First-principles data

r2SCAN run on MnAl9Si2 (P-3m1), (01-14) surface finished: surface energy σ = 0.90 J/m^2
PBEsol run on Ni9Ge (P4/m) finished: K_0 = 225 GPa
r2SCAN+rVV10 run on Ca8CoBi3N3 (P4/mmm) finished: rigidity modulus = 48.1 GPa, Young's modulus (Y) = 114 GPa
r2SCAN run on LaRh2Ga2 (P4/nmm), (101) facet finished: electron work function = 3.20 eV
HSE06 run on LiAsN2 (I-42d) finished: calculated smallest valence-to-conduction band separation at the same k-point = 5.06 eV
r2SCAN+U run on Y2NiSiO6 (Pca21) finished: theoretical density = 4.97 g/cm^3, energy above the lowest-energy combination of other phases = 100 meV atom⁻¹
HSE06 run on LaTa2NbN6 (Pnma) finished: heat of formation = -1.21 eV atom⁻¹
r2SCAN run on ordered Rb0.6Li0.4I (Pnma) finished: average volume per atom = 41.6 Å3/atom